Computed values

PBEsol run on Ta3CN2 in Amm2, #38, uniaxially strained by +2.25% along [010] finished: lattice constant a = 5.804 Å, lattice constant b = 9.198 Å, lattice constant c = 5.206 Å, density = 13.93 g/cm³, mean distance to the nearest neighbour = 2.086 Å, shortest distance from N to its first shell of neighbours = 2.033 Å
PBEsol run on MgPbO2 in Amm2 finished: volume = 14.1 Å³/atom
MACE-MPA-0 (machine-learned potential) run on BaSnNb2O6 in P4/mmm, #123 finished: volume = 14.1 Å³/atom
PBEsol run on Ca3PCl3 in Pm-3m, on the lattice of Ca3AsCl3 finished: mean distance to the nearest neighbour = 2.843 Å, mean distance from the P site to its 6 nearest neighbours = 2.843 Å
optB88-vdW run on TaNi3Cu3Ga in Pmmm, #47, at a pressure of 4 GPa finished: volume = 12.3 Å³/atom
LDA run on CuGaCl4 in P2/m, #10 (remark: doubtful) finished: hole mass (harmonic mean over directions) = 4.815 m_e
PBE+SOC run on TiCoPdSn in F-43m, at 15 GPa finished: density of states within about 0.2 eV of the Fermi level = 0.899 states/eV per atom, mean Fermi velocity = 2.334 10⁵ m/s
vdW-DF-cx run on beta-titanium finished: density of states within about 0.2 eV of the Fermi level = 2.204 states/eV per atom, mean Fermi velocity = 3.096 10⁵ m/s
PW91 run on LaSb5O12 in R-3m, #166 (remark: doubtful) finished: mean electron effective mass = 1.35 m_e
SCAN run on Sc2GaAlO6 in P-6m2, #187, uniaxially strained by -1.5% along [1-100] finished: hole mass (harmonic mean over directions) = 1.204 m_e
PBE+D3(BJ) run on Mo4S2Se3Te3 in Pm, #6, uniaxially strained by -0.75% along [100] finished: longest distance from Se to its first shell of neighbours = 2.627 Å, mean transverse strain = 0.234 %
PBE+D3 run on K5CuSe3 in P-62m (remark: doubtful) finished: hole mass (harmonic mean over directions) = 4.548 m_e